Calculated properties

Calculations on Mn on a lattice site in silicon (Si) (charge 0, spin 3/2, about C3v symmetry, nucleus: Si with 4 Si at 2.34 to 2.36 Å, 5.92 Å from the atom with the most spin, mean of 3 alike) with HSE (remark: may be spin-contaminated; the isotropic part lacks core polarization) yield a Si-29 contact hyperfine constant of -2.81 MHz and a ²⁹Si anisotropic HFCC A_aniso (A∥ = A_iso + 2A_aniso) of -0.37 MHz.